Computed values

At the DD-RSH-CAM level, a W-for-Sn substitution (W_Sn) in zinc orthostannate (P4122) (remark: a further charge may be stable) shows a maximum stable charge state, q_max of 2 e and a lowest stable net charge of 0.00 e. According to DD-RSH-CAM, a Re-for-Zr substitution (Re_Zr) in PZT 50/50 (R3m) (remark: a further charge may be stable) has a maximum stable charge state, q_max of 3 e and a lowest stable net charge of -2 e. At the r2SCAN+rVV10 with HSE06 band edges level, an Ag-for-Al substitution (Ag_Al) in ordered AlSb0.5As0.5 (P-4m2) (ordered phase of the alloy) (remark: a further charge may be stable) shows a maximum stable charge state, q_max of 0.00 e. According to DD-RSH-CAM, a Ba-for-In substitution (Ba_In) in ordered In0.5Al0.5P (P-4m2) (remark: this method missed its lab check) has a maximum stable charge state, q_max of 1 e and a lowest stable net charge of -1 e. At the r2SCAN with HSE06 band edges level, a Si-for-O substitution (Si_O) in ordered Mg0.5Zn0.5O (Pmc21) (ordered alloy, 2a site coordinated by 2 Mg and 2 Zn at an average distance of 1.98 Å) (remark: a further charge may be stable) shows a maximum stable charge state, q_max of 6 e and a lowest stable net charge of 1 e. At the r2SCAN+rVV10 with HSE06 band edges level, Ni on Ge's site in cristobalite-like GeSe2 (I-42d) (remark: a further charge may be stable; this method missed its lab check) shows a maximum stable charge state, q_max of 1 e and a lowest stable net charge of -2 e. According to r2SCAN with HSE06 band edges, W on La's site in rhombohedral LaAlO3 (R-3c) has a maximum stable charge state, q_max of 3 e. According to DD-RSH-CAM, Ce on W's site in WO3 (P21/c) (remark: not checked against measurements) has a maximum stable charge state, q_max of 2 e and a lowest stable net charge of -2 e. At the DD-RSH-CAM level, the Ag interstitial (Ag_i) in cubic zinc telluride (remark: a lower state may be missing; this method missed its lab check) shows a maximum stable charge state, q_max of 1 e. At the HSE06 hybrid DFT level, the Co interstitial (Co_i) in 2H-molybdenum ditelluride (P63/mmc) (remark: a lower state may be missing; this method missed its lab check) shows a maximum stable charge state, q_max of 1 e and a lowest stable net charge of -1 e. At the HSE06 hybrid DFT level, a Ba-for-Ta substitution (Ba_Ta) in orthorhombic tantalum(V) nitride (Wyckoff position 4c, coordinated by 6 N at an average distance of 2.08 Å) (remark: a further charge may be stable) shows a maximum stable charge state, q_max of 1 e and a lowest stable net charge of -3 e. At the HSE06 hybrid DFT level, an Ir-for-B substitution (Ir_B) in cubic boron arsenide (F-43m) (remark: a charge may not be stable) shows a maximum stable charge state, q_max of 2 e. At the r2SCAN with HSE06 band edges level, Cr on Zn's site in Zn4SeS3 (P-43m) (an ordered alloy) (remark: a charge may not be stable; this method missed its lab check) shows a maximum stable charge state, q_max of 2 e. At the DD-RSH-CAM level, the Mo interstitial (Mo_i) in tetragonal lead titanium oxide (P4mm) (remark: a lower state may be missing; a further charge may be stable; this method missed its lab check) shows a maximum stable charge state, q_max of 6 e and a lowest stable net charge of 0.00 e. At the HSE06 hybrid DFT level, a Ba-for-Ga substitution (Ba_Ga) in zinc-blende gallium(III) phosphide (remark: not checked against measurements) shows a maximum stable charge state, q_max of 1 e and a lowest stable net charge of -1 e. At the r2SCAN with HSE06 band edges level, Be on Si's site in HfSiO4 (I41/amd) (remark: a further charge may be stable) shows a maximum stable charge state, q_max of -1 e and a lowest stable net charge of -2 e. According to r2SCAN with HSE06 band edges, interstitial Na in MgZn7Se8 (F-43m) (an ordered alloy) (remark: a lower state may be missing) has a maximum stable charge state, q_max of 1 e and a lowest stable net charge of 0.00 e. At the DD-RSH-CAM level, a Br-for-Se substitution (Br_Se) in ordered GeSe0.25S0.75 (P-1) (ordered phase of the alloy) (remark: a further charge may be stable; this method missed its lab check) shows a maximum stable charge state, q_max of 1 e and a lowest stable net charge of 0.00 e. According to DD-RSH-CAM, a Zn-for-Ga substitution (Zn_Ga) in ordered Ga0.25Al0.75P (P-43m) (ordered phase of the alloy) (remark: a further charge may be stable; this method missed its lab check) has a maximum stable charge state, q_max of 0.00 e and a lowest stable net charge of -1 e. According to HSE06 hybrid DFT, a Re-for-Mg substitution (Re_Mg) in ordered Mg0.75Cd0.25Te (P-43m) (ordered phase of the alloy) has a maximum stable charge state, q_max of 2 e and a lowest stable net charge of 0.00 e. According to DD-RSH-CAM, a Ba-for-Mg substitution (Ba_Mg) in rutile magnesium fluoride (P42/mnm) (remark: a further charge may be stable) has a maximum stable charge state, q_max of 1 e and a lowest stable net charge of 0.00 e. At the r2SCAN+rVV10 with HSE06 band edges level, the Pd interstitial (Pd_i) in trigonal tellurium (remark: a lower state may be missing; a further charge may be stable; a charge may not be stable; this method missed its lab check) shows a maximum stable charge state, q_max of 2 e and a lowest stable net charge of 0.00 e. At the r2SCAN with HSE06 band edges level, the Cu interstitial (Cu_i) in silicon carbodiimide nitride (Aea2) (remark: a lower state may be missing; a further charge may be stable) shows a maximum stable charge state, q_max of 2 e. According to r2SCAN+rVV10 with HSE06 band edges, the As interstitial (As_i) in ordered Ga0.5Al0.5Sb (P-4m2) (ordered phase of the alloy) (remark: a lower state may be missing) has a maximum stable charge state, q_max of 1 e and a lowest stable net charge of -1 e. According to HSE06 hybrid DFT, Bi on Pb's site in galena (PbS) (Fm-3m) (remark: a further charge may be stable; this method missed its lab check) has a maximum stable charge state, q_max of 1 e and a lowest stable net charge of 0.00 e. At the r2SCAN with HSE06 band edges level, a Pt-for-In substitution (Pt_In) in ordered In0.25Al0.75As (P-43m) (ordered phase of the alloy) (remark: a charge may not be stable) shows a maximum stable charge state, q_max of 2 e and a lowest stable net charge of -3 e. According to DD-RSH-CAM, an Ir-for-Cd substitution (Ir_Cd) in wurtzite cadmium(II) sulfide (remark: a charge may not be stable) has a maximum stable charge state, q_max of 3 e. At the DD-RSH-CAM level, a K-for-Dy substitution (K_Dy) in cubic dysprosium(III) oxide (substitutional site 8a, coordination number 6 with O ligands, mean bond length at the site 2.28 Å) (remark: a further charge may be stable) shows a maximum stable charge state, q_max of 0.00 e and a lowest stable net charge of -2 e. At the DD-RSH-CAM level, the Cl interstitial (Cl_i) in cubic zinc(II) sulfide (remark: a lower state may be missing; this method missed its lab check) shows a maximum stable charge state, q_max of 1 e and a lowest stable net charge of -1 e. According to DD-RSH-CAM, vanadium (V, which isn't a vacancy) on Si's site in ZrSiO4 (I41/amd) (remark: this method missed its lab check) has a maximum stable charge state, q_max of 1 e. According to HSE06 hybrid DFT, the Ar interstitial (Ar_i) in rhombohedral aluminum trifluoride (remark: a lower state may be missing; the carriers may be the host's own; a charge may not be stable; a further charge may be stable; this method missed its lab check) has a maximum stable charge state, q_max of 1 e. According to DD-RSH-CAM, interstitial Zn in rhombohedral Bi2Te3 (R-3m) (remark: a further charge may be stable; a lower state may be missing; this method missed its lab check) has a maximum stable charge state, q_max of 2 e and a lowest stable net charge of 0.00 e.